Q: What does scalar-relativistic r²SCAN give for a single gas-phase pair of neutral Ne and Ca atoms (lowest electronic state found, positive when Ca carries the partial positive charge)?
A: The dipole at 0.9 Å internuclear separation is 0.43 D, the dipole at 1 Å internuclear separation is -0.34 D, the dipole at 1.1 Å internuclear separation is -0.79 D, the dipole at 1.2 Å internuclear separation is -1.01 D, the dipole at 1.3 Å internuclear separation is -1.16 D and the dipole at 1.4 Å internuclear separation is -1.27 D.

Q: What does ωB97X-V give for gaseous MoH(OSi(OSiH3)3)Cl4 (remark: a species has a lower, rearranged form)?
A: The electric dipole moment is 1.69 D.